At the RPBE//r2SCAN+rVV10 level, a neutral Sb atom on As's site in clean GaAs(001)-c(4×4)β, strained by +3.0% in its plane (1.35 nm² cell) (remark: r2SCAN+rVV10 missed its lab check) shows a segregation energy from the eighth atomic layer to the top atomic layer (negative if favourable) of -0.66 eV, a segregation energy from the eighth atomic layer to the second atomic layer (a fourfold site next to two anions) (negative if favourable) of -0.31 eV, a segregation energy from the eighth atomic layer to the second atomic layer (a threefold site next to one anion) (negative if favourable) of -0.39 eV, a segregation energy from the eighth atomic layer to the fourth atomic layer (negative if favourable) of -0.17 eV and a segregation energy from the eighth atomic layer to the sixth atomic layer (negative if favourable) of 0.02 eV.

At the r2SCAN+rVV10 level, a neutral Te atom on Ge's site in hydrogen-covered germanium (111) surface (1.25 nm² cell) (remark: this method missed its lab check) shows a segregation energy from the eighth atomic layer to the top atomic layer (negative if favourable) of 0.64 eV, a segregation energy from the eighth atomic layer to the fourth atomic layer (negative if favourable) of 0.04 eV and a segregation energy from the eighth atomic layer to the top atomic layer, with that site's H gone to the gas as ½ H2 (negative if favourable) of -1.70 eV.